Calculated properties

KZnP (P6_3/mmc) by a model fitted to full electron-phonon transport (PBEsol, on bands fitted to HSE06's) => peak n-type power factor (PF) 6 μW/(cm K²)
SrZn2O3 (Immm) by a model fitted to full electron-phonon transport (PBEsol, on bands fitted to HSE06's) => peak n-type power factor (PF) 2 μW/(cm K²)